## aminated monoclinic HfO2(001), with 3.8 bridging NH2 and 3.8 bridging OH per nm², reaction MoCl5 → MoCl4* + Cl*, 1.06 nm² cell
r2SCAN+rVV10 results
remark: not checked against measurements; the slab has a lower form
final-state energy with products adsorbed, relative to reactants at infinite separation: -1.95 eV